FeRuSi2 (P2_1, No. 4)
functional: r²SCAN
shear modulus: 109 GPa
Young's modulus E: 278 GPa

CaFeN2 (Fdd2, No. 43)
functional: r²SCAN
shear modulus: 48 GPa
Young's modulus E: 127 GPa

Ti5Fe3C (P4/mmm, No. 123)
functional: GGA-PBEsol
shear modulus: 98 GPa
Young's modulus E: 254 GPa

V5Pd4Au6 (C2/m, No. 12)
functional: r²SCAN
shear modulus: 49 GPa
Young's modulus E: 133 GPa

Mo2Si2O7 (Fdd2, No. 43)
functional: r2SCAN+U
shear modulus: 73 GPa
Young's modulus E: 191 GPa

Ta2VNi6Ga3 (P63/mmc)
functional: r²SCAN
shear modulus: 89 GPa
Young's modulus E: 231 GPa

Hf3Co4Ru2Sn3 (I4/mmm, No. 139)
functional: r²SCAN
shear modulus: 97 GPa
Young's modulus E: 246 GPa

Cd3IrO6 (P2_1/c, No. 14)
functional: r²SCAN
shear modulus: 48 GPa
Young's modulus E: 130 GPa

BeB2C2 (Pmmn)
functional: r²SCAN
shear modulus: 164 GPa
Young's modulus E: 386 GPa

NiPd6Sn (P4/mmm, No. 123)
functional: GGA-PBEsol
shear modulus: 51 GPa
Young's modulus E: 140 GPa

MnSO4·H2O (C2/c)
functional: r2SCAN+U
shear modulus: 21 GPa
Young's modulus E: 55 GPa

YScVFe3 (P6_3mc, No. 186)
functional: r²SCAN
shear modulus: 47 GPa
Young's modulus E: 120 GPa